[optPBE-vdW] HgSnBi2 in Fm-3m, Al substituting for Sn, 1 in 8: density of states within about 0.4 eV of the Fermi energy = 0.620 states/eV per atom
[DFT (r2SCAN)] Zr2MoRh in Fm-3m, neutral Mo-on-Rh antisite, 32-atom cell (remark: doubtful): density of states within about 0.4 eV of the Fermi energy = 0.831 states/eV per atom
[HSE12s] V2NbGa2 in P4/mbm: calculated electronic band gap = 0.0 eV
[rVV10] monoclinic PoHgSe2 in C2/m, #12, two-dimensional crystal, 1L: EA = 4.1 eV
[DFT-PBEsol] cubic vanadium metal(111) in Fd-3m, #227, 9.9 Å thick film: workfunction = 4.6 eV; vs observed: V (Im-3m): work function 4.13 eV (thermionic emission)
[revTPSS] trigonal Al2Mo3NbC2 in P3m1, #156: density of states within about 0.4 eV of the Fermi energy = 0.517 states/eV per atom
[DFT (r2SCAN)] monoclinic Zn3Cd4SeS6 in C2, #5, dopants on mutually distant sites: energy change ΔE on forming the pair from isolated defects = -0.017 eV
[DFT (r2SCAN)] Sr3Ga2Sn3 in P21/m, Zn substituting for Sn (9-fold site), 1 in 12: a-axis lattice constant = 4.694 angstrom, b lattice parameter = 16.08 angstrom, c = 6.560 angstrom, average distance from the impurity site to the 2 nearest atoms = 2.659 angstrom, relative change in mean atomic volume = -0.976 %